Sn_Hf–v_O in monoclinic HfO₂ [P2₁/c] (charge +2, on the O site with 3 Hf at 2.04 to 2.14 Å, atom: Hf with 6 O at 2.03 to 2.19 Å, 2.3 Å from the defect) was studied in DFT-r2SCAN, where its ground-state Bader charge of Hf equals 2.59 e and its change in Hf Bader charge relative to the perfect crystal equals -0.06 e.